Calculated properties

r2SCAN run on InAl3As4 (P-43m), Cr on Al's site, an ordered alloy finished: on-site magnetic moment of Cr in the -1 charge state, integrated over the PAW sphere = 3.31 Bohr magnetons, on-site magnetic moment of Cr in the -2 charge state, integrated over the PAW sphere = 3.58 Bohr magnetons